First-principles data

| formula | space group | method | bulk modulus [GPa] |
|---|---|---|---|
| Pt2SnSi | Pmn21 | PET-OMAD-S (machine-learned potential) | 160 |